PBEsol run on ordered Hf0.5Ti0.5Si (P4/mmm) finished: volume = 17.4 Å³/atom